BiCoF5 (space group C2/c) | r2SCAN+U | ΔE to next VB (same spin) 0.00 eV